First-principles data

With r2SCAN, we obtain for an ordered alloy formed by replacing 1 out of every 16 Mo atoms with Se in Mo [Im-3m, no. 229] (uncharged Mo15Se ordered cell, symmetry Pm-3m, pulled along [100] under uniaxial stress) a transverse strain along [010] at 1% tensile strain of -0.3 %, a transverse strain along [010] at 2.5% tensile strain of -0.7 %, a transverse strain along [010] at 5% tensile strain of -1.5 %, a transverse strain along [010] at 7.5% tensile strain of -2.1 %, a transverse strain along [010] at 10% tensile strain of -2.9 % and a transverse strain along [010] at 12.5% tensile strain of -3.7 %.

With RPBE on r2SCAN geometries, we obtain for the recoil ejection of SiF from the surface of α-cristobalite SiO2(101) at a coverage of 4.9 F/nm² (kick 50° from the outward normal at a random open azimuth to the group SiF as a whole, which has 3 Si-O bonds to the surface and whose Si lies 1.45 Å below the highest atom, 1.63 nm² cell at 0 K) (remark: not checked against measurements) an energy required to fully detach neutral SiF without re-optimisation of either fragment of 14.74 eV.

With HSE06, we obtain for the F_O-Y_Hf complex in monoclinic HfO2 [P2_1/c, no. 14] (energetically preferred configuration in each charge state) (remark: not checked against measurements) a lowest principal elastic dipole moment at charge 0 (positive sign: defect expands the lattice) of 5.4 eV, an intermediate eigenvalue of the elastic dipole tensor in charge state 0 (positive for lattice expansion) of 8.6 eV and a P_1 in the 0 charge state (elastic dipole principal values ordered P_1 ≥ P_2 ≥ P_3, positive for dilatation of the crystal) of 12.5 eV.

With HSE06, we obtain for the Mg_Si-Mg_Si complex in 4H-SiC (4H polytype, q = -1, S = 3/2, Si(h)–Si(k) pair, ≈C1 point group) a sum of C atomic spin populations of 2.74 electrons, a sum of Mg atomic spin populations of 0.17 electrons and a sum of Si atomic spin populations of 0.09 electrons.

Calculations on the reaction O-SiH(NMe2)2* + H2O → O-SiH(NMe2)(OH)* + HNMe2 (co-reactant's ligand exchange; following O-H* + SiH(NMe2)3 → O-SiH(NMe2)2* + HNMe2; the grafted Si is bonded to one O of the surface) on (0001) surface of α-Al2O3, hydroxylated with 15.3 bridging OH per nm² (lateral cell size 1.37 nm²) with transition-state theory on r2SCAN+rVV10 (remark: this method missed its lab check on barriers; a higher saddle may lie on the way) yield a base-10 logarithm of the forward reaction rate (s⁻¹ per vacant site) for the gaseous reactant at 1 Torr and 100 °C of -15.2, a base-10 logarithm of the forward reaction rate (s⁻¹ per vacant site) for the gaseous reactant at 1 Torr and 200 °C of -11.6, a base-10 logarithm of the forward reaction rate (s⁻¹ per vacant site) for the gaseous reactant at 1 Torr and 300 °C of -9.2, a base-10 logarithm of the forward reaction rate (s⁻¹ per vacant site) for the gaseous reactant at 1 Torr and 400 °C of -7.5, a log10 of the first-order rate constant in s⁻¹ for barrier crossing from the adsorbed state at 100 °C of -13.6 and a log10 of the first-order rate constant in s⁻¹ for barrier crossing from the adsorbed state at 200 °C of -8.2.

Calculations on randomly distributed Sb_Al substitutional defects in NiAl [Pm-3m, no. 221] (2.8 defects per 100 lattice sites, i.e. 6% of the Al sublattice, static lattice, directionally averaged) with r2SCAN + Kubo-Greenwood on PBEsol geometries yield a residual resistivity ρ_0 of 5.3 μΩ·cm and a residual resistivity per unit defect concentration of 1.9 μΩ cm per % of sites.

Calculations on an O atom (bonded to 2 In, 1 Ga and 1 Zn at 1.83 to 2.35 Å) in amorphous In-Ga-Zn oxide (In:Ga:Zn = 2:1:3) (defect-free, quenched sample 7) with r2SCAN (remark: such values missed their lab check; a learned potential made the glass) yield an oxygen-17 quadrupolar coupling C_Q of -2.85 MHz and an asymmetry parameter of the nuclear quadrupole interaction of 0.60.

Calculations on a two-layer HfSSe on SnS2 heterostructure in the AbC AcB stacking, with S-Hf-Se sequence from the bottom in the top layer (stacking order: bottom → top, anions: uppercase, in-plane lattices: strained to match) with optB86b-vdW (remark: not checked against measurements; sensitive to the choice of valence shells) yield an interlayer spacing d (between the facing atomic planes) of 3.037 Å.

With HSE06 on r2SCAN geometries, we obtain for an O atom (bonded to 2 Ga and 1 Zn; 2.69 Å from the defect) at an O vacancy (charge 0; the missing O was bonded to 2 Ga and 1 Zn; nearest metals Ga at 1.4 Å, Zn at 1.7 Å, Ga at 1.8 Å, Zn at 3.3 Å and Ga at 3.5 Å) in amorphous Ga-Zn oxide (Ga:Zn = 2:1) (remark: such values missed their lab check; a learned potential made the glass) an oxygen-17 quadrupolar coupling C_Q of 5.28 MHz.

Calculations on Nb_Al in Ga3AlP4 [P-43m, no. 215] (chemically ordered alloy) with DD-RSH-CAM yield a zero-phonon line for electron capture in charge state +1 of 1.66 eV, a lattice reorganization energy λ (e⁻ capture, initial q = +1) of 0.14 eV, an average phonon energy ⟨ħω⟩ for electron trapping at a defect of charge +1 of 39 meV, a Huang–Rhys factor S (lower bound, electron capture, q = +1) of 3.6, a classical nonradiative multiphonon (NMP) barrier for electron capture in charge state +1 of 4.15 eV and a PL peak position for radiative electron capture by the +1 charge state of 1.52 eV.

With r2SCAN, we obtain for Mo_i in ScAl7N8 [Cm, no. 8] (chemically ordered alloy) (remark: the spin is unsure; a lower state may be missing) a Mo site-projected magnetic moment inside the PAW augmentation sphere, defect charge -3 of 1.28 μ_B.

With PBEsol (partly with r2SCAN force constants) + T-matrix and Boltzmann transport, we obtain for Ge_Zn in zinc blende ZnTe (neutral charge state, defect density 1×10²⁰ cm⁻³) (remark: the same calculation in r2SCAN missed its lab check; from a small supercell, whose images affect the defect strongly) a mode-averaged phonon scattering rate at 0.5 THz due solely to defect-induced mass disorder of 0.00034 ns⁻¹, a mode-averaged phonon scattering rate at 1 THz due solely to defect-induced mass disorder of 0.011 ns⁻¹, a mode-averaged phonon scattering rate at 1.5 THz due solely to defect-induced mass disorder of 0.21 ns⁻¹ and a mode-averaged phonon scattering rate at 2 THz due solely to defect-induced mass disorder of 0.23 ns⁻¹.